Simulation summary

When Hf2GaAs3 (space group P-4m2) is calculated with SevenNet-0 (machine-learned potential) (remark: without LO-TO splitting), the top optical phonon is 187 cm⁻¹.